First-principles data

1. substitutional As atom in the topmost atomic layer of the stepped Ru(10-15) surface: RPBE on rescaled rev-vdW-DF2 geometries (remark: the same calculation in rev-vdW-DF2 missed its lab check on pure metals) E_form(As_Ru) with respect to AsH3(g) − 3/2 H2(g) and solid Ru -2.61 eV, energy of the impurity at this site relative to the same kind of site 3.9 Å deep (negative means more stable here) -3.06 eV
2. Ga substituting for one Si atom at a depth of 0.6 Å in Co/Si-terminated CoSi(100): BEEF-vdW on rescaled rev-vdW-DF2 geometries (remark: the same calculation in rev-vdW-DF2 missed its lab check on pure metals; the clean slab may be magnetic) E_form(Ga_Si) with respect to GaH3(g) − 3/2 H2(g) and solid Si -0.87 eV
3. Ga-substituted CoAl(110) (one Al replaced in the terminating Al/Co plane): BEEF-vdW on rescaled rev-vdW-DF2 geometries (remark: the same calculation in rev-vdW-DF2 missed its lab check on pure metals) E_form(Ga_Al) with respect to GaH3(g) − 3/2 H2(g) and solid Al -1.21 eV, energy of the impurity at this site relative to the same kind of site 4.1 Å deep (negative means more stable here) -0.55 eV
4. substitutional O on one Si site 3.0 Å below the Si-terminated NiSi2(111) surface, structural relaxation displaces oxygen from the site: BEEF-vdW on rescaled rev-vdW-DF2 geometries (remark: the same calculation in rev-vdW-DF2 missed its lab check on pure metals) substitution energy ΔE_sub (O reservoir: H2O gas minus H2, Si reservoir: solid Si) 1.60 eV, energy of the impurity at this site relative to the same kind of site 4.6 Å deep (negative means more stable here) -0.01 eV
5. O-substituted Ir(111) (one host atom replaced in the top layer), structural relaxation displaces oxygen from the site: BEEF-vdW on rescaled rev-vdW-DF2 geometries (remark: the same calculation in rev-vdW-DF2 missed its lab check on pure metals) substitution energy ΔE_sub (O reservoir: H2O gas minus H2, Ir reservoir: solid Ir) 1.88 eV, energy of the impurity at this site relative to the same kind of site 4.4 Å deep (negative means more stable here) -2.36 eV
6. Zn in place of one W atom in the top plane of the W(100) surface: r2SCAN+rVV10 on rescaled rev-vdW-DF2 geometries (remark: the same calculation in rev-vdW-DF2 missed its lab check on pure metals; a whole plane shifted sideways, so it may depend on the slab's size) substitution energy E_sub (Zn on the W site, elemental solid reference states) -0.81 eV, energy of the impurity at this site relative to the same kind of site 4.6 Å deep (negative means more stable here) -2.27 eV
7. N in place of one Si atom in the top plane of the Si-terminated C49-TiSi2(021) surface, axes a < c < b, N relaxes off the site: rev-vdW-DF2 (remark: this method missed its lab check on pure metals; the real surface would probably be partly covered by its own adatoms) E_form(N_Si) with respect to NH3(g) − 3/2 H2(g) and solid Si 0.10 eV, energy of the impurity at this site relative to the same kind of site 5.4 Å deep (negative means more stable here) -2.15 eV
8. Zn in place of one Al atom in the top plane of the Al/Ni-terminated NiAl(110) surface: BEEF-vdW on rescaled rev-vdW-DF2 geometries (remark: the same calculation in rev-vdW-DF2 missed its lab check on pure metals) substitution energy E_sub (Zn on the Al site, elemental solid reference states) 0.57 eV, energy of the impurity at this site relative to the same kind of site 4.2 Å deep (negative means more stable here) -0.22 eV
9. P in place of one Al atom in the top plane of the Al-terminated Al3Ta(110) surface: rev-vdW-DF2 (remark: this method missed its lab check on pure metals) E_form(P_Al) with respect to PH3(g) − 3/2 H2(g) and solid Al -0.56 eV, energy of the impurity at this site relative to the same kind of site 5.3 Å deep (negative means more stable here) -0.90 eV
10. As substituting for one Ru atom at a depth of 4.2 Å in Al/Ru-terminated RuAl(110): r2SCAN+rVV10 on rescaled rev-vdW-DF2 geometries (remark: the same calculation in rev-vdW-DF2 missed its lab check on pure metals; the slab may have a lower magnetic state) E_form(As_Ru) with respect to AsH3(g) − 3/2 H2(g) and solid Ru 0.65 eV
11. Ta in place of one Mo atom 0.1 Å below the Mo/Si-terminated tetragonal MoSi2(110) surface: r2SCAN+rVV10 on rescaled rev-vdW-DF2 geometries (remark: the same calculation in rev-vdW-DF2 missed its lab check on pure metals) substitution energy E_sub (Ta on the Mo site, elemental solid reference states) 0.33 eV, energy of the impurity at this site relative to the same kind of site 4.6 Å deep (negative means more stable here) -0.16 eV
12. IrAl(110) slab with one N atom substituted at the Al site 4.4 Å below its Al/Ir-terminated surface, structural relaxation displaces nitrogen from the site: r2SCAN+rVV10 on rescaled rev-vdW-DF2 geometries (remark: the same calculation in rev-vdW-DF2 missed its lab check on pure metals) E_form(N_Al) with respect to NH3(g) − 3/2 H2(g) and solid Al 6.48 eV
13. one Ti atom filling a single Si vacancy in the top atomic layer of the Si-terminated (110) facet of Mo3Si: RPBE on rescaled rev-vdW-DF2 geometries (remark: the same calculation in rev-vdW-DF2 missed its lab check on pure metals) substitution energy E_sub (Ti on the Si site, elemental solid reference states) 1.53 eV, energy of the impurity at this site relative to the same kind of site 3.2 Å deep (negative means more stable here) 0.49 eV
14. Sb substituting for one Sc atom at a depth of 4.9 Å in Al/Sc-terminated Al3Sc(111): r2SCAN+rVV10 on rescaled rev-vdW-DF2 geometries (remark: the same calculation in rev-vdW-DF2 missed its lab check on pure metals) E_form(Sb_Sc) with respect to SbH3(g) − 3/2 H2(g) and solid Sc 2.76 eV
15. Ge substituting for W in amorphous WN, mean value over the sites sampled: RPBE on r2SCAN geometries (remark: not checked against measurements; a learned potential made the glass) energy of substitution with Ge and W chemical potentials taken from the bulk elements 1.59 eV
16. Mg-doped Mo(110) (one substitutional dopant, site 2.1 Å below the surface): rev-vdW-DF2 (remark: this method missed its lab check on pure metals) substitution energy E_sub (Mg on the Mo site, elemental solid reference states) 0.88 eV, energy of the impurity at this site relative to the same kind of site 4.4 Å deep (negative means more stable here) 0.13 eV
17. F in place of one Si atom 0.6 Å below the Ni-terminated δ-Ni2Si(100) surface, axes b < a < c, F relaxes off the site: rev-vdW-DF2 (remark: this method missed its lab check on pure metals; the clean slab may be magnetic) substitution energy of F for Si (F referenced to gas-phase HF minus ½ H2, Si to solid Si) 1.87 eV
18. substitutional tungsten impurity on a host site 0.7 Å below the stepped (211) face of rhodium: rev-vdW-DF2 (remark: this method missed its lab check on pure metals) substitution energy E_sub (W on the Rh site, elemental solid reference states) -0.76 eV, energy of the impurity at this site relative to the same kind of site 4.5 Å deep (negative means more stable here) 0.16 eV
19. In substituting for one Si atom at a depth of 4.9 Å in Ni/Si-terminated NiSi(111), cell edges b₀ < a₀ < c₀: r2SCAN+rVV10 on rescaled rev-vdW-DF2 geometries (remark: the same calculation in rev-vdW-DF2 missed its lab check on pure metals) E_form(In_Si) with respect to InH3(g) − 3/2 H2(g) and solid Si -0.76 eV
20. Ru substituting for W in amorphous W2C, mean value over the sites sampled: PBEsol on r2SCAN geometries (remark: not checked against measurements; a learned potential made the glass) energy of substitution with Ru and W chemical potentials taken from the bulk elements 0.19 eV
21. Ga-doped Ta(110) (one substitutional dopant, site 2.2 Å below the surface): BEEF-vdW on rescaled rev-vdW-DF2 geometries (remark: the same calculation in rev-vdW-DF2 missed its lab check on pure metals) E_form(Ga_Ta) with respect to GaH3(g) − 3/2 H2(g) and solid Ta -1.20 eV, energy of the impurity at this site relative to the same kind of site 4.6 Å deep (negative means more stable here) 0.33 eV
22. Cu substituting for one Rh atom at a depth of 0.2 Å in Al/Rh-terminated RhAl(110): RPBE on rescaled rev-vdW-DF2 geometries (remark: the same calculation in rev-vdW-DF2 missed its lab check on pure metals) substitution energy E_sub (Cu on the Rh site, elemental solid reference states) 1.15 eV, energy of the impurity at this site relative to the same kind of site 4.3 Å deep (negative means more stable here) -0.81 eV
23. substitutional Mg at the W site 5.1 Å below the Si-terminated (112) surface of tetragonal WSi2: r2SCAN+rVV10 on rescaled rev-vdW-DF2 geometries (remark: the same calculation in rev-vdW-DF2 missed its lab check on pure metals) substitution energy E_sub (Mg on the W site, elemental solid reference states) 2.50 eV
24. N-terminated (10-11) surface of epsilon-phase TaN containing one O-on-Ta point defect at a depth of 0.6 Å, structural relaxation displaces oxygen from the site: RPBE on rescaled rev-vdW-DF2 geometries (remark: the same calculation in rev-vdW-DF2 missed its lab check on pure metals; metastable, as the impurity lies over 1 eV lower away from the site) substitution energy ΔE_sub (O reservoir: H2O gas minus H2, Ta reservoir: solid Ta) 1.24 eV
25. Br substituting for one Si atom at a depth of 1.4 Å in Si-terminated RhSi(011) (MnP structure), cell edges b₀ < a₀ < c₀: rev-vdW-DF2 (remark: this method missed its lab check on pure metals; metastable, as the impurity lies over 1 eV lower away from the site) substitution energy of Br for Si (Br referenced to gas-phase HBr minus ½ H2, Si to solid Si) 2.90 eV
26. Mo in place of one Si atom 2.1 Å below the Sc-terminated ScSi(010) surface, axes c < a < b, Mo relaxes off the site: RPBE on rescaled rev-vdW-DF2 geometries (remark: the same calculation in rev-vdW-DF2 missed its lab check on pure metals; a host atom moved far off its site) substitution energy E_sub (Mo on the Si site, elemental solid reference states) 2.53 eV, energy of the impurity at this site relative to the same kind of site 5.4 Å deep (negative means more stable here) -0.56 eV
27. Hf-doped Cu(111) (one substitutional dopant, site 2.1 Å below the surface): rev-vdW-DF2 (remark: this method missed its lab check on pure metals) substitution energy E_sub (Hf on the Cu site, elemental solid reference states) 0.18 eV, energy of the impurity at this site relative to the same kind of site 4.1 Å deep (negative means more stable here) -0.10 eV
28. one S atom filling a single Al vacancy in the top atomic layer of the Al-terminated (110) facet of Al3Ti: BEEF-vdW on rescaled rev-vdW-DF2 geometries (remark: the same calculation in rev-vdW-DF2 missed its lab check on pure metals) substitution energy ΔE_sub (S reservoir: H2S gas minus H2, Al reservoir: solid Al) -0.98 eV
29. As-substituted CoSi2(110) (one Co replaced in the terminating Co/Si plane): BEEF-vdW on rescaled rev-vdW-DF2 geometries (remark: the same calculation in rev-vdW-DF2 missed its lab check on pure metals) reaction energy for substituting As for Co, consuming AsH3(g) and releasing 3/2 H2(g) and ferromagnetic Co(s) -0.42 eV, energy of the impurity at this site relative to the same kind of site 3.8 Å deep (negative means more stable here) -2.13 eV
30. Rh on Cu's site in amorphous Cu50Zr50, mean over sites: RPBE on r2SCAN geometries (remark: not checked against measurements; a learned potential made the glass) energy of substitution with Rh and Cu chemical potentials taken from the bulk elements -1.19 eV
31. substitutional O on one Si site 4.1 Å below the Si-terminated NbSi2(10-12) surface, structural relaxation displaces oxygen from the site: RPBE on rescaled rev-vdW-DF2 geometries (remark: the same calculation in rev-vdW-DF2 missed its lab check on pure metals) substitution energy ΔE_sub (O reservoir: H2O gas minus H2, Si reservoir: solid Si) 3.04 eV
32. Sb in place of one Si atom 1.5 Å below the Si-terminated IrSi(011) surface, axes b < a < c: r2SCAN+rVV10 on rescaled rev-vdW-DF2 geometries (remark: the same calculation in rev-vdW-DF2 missed its lab check on pure metals; metastable, as the impurity lies lower away from the site) E_form(Sb_Si) with respect to SbH3(g) − 3/2 H2(g) and solid Si 0.21 eV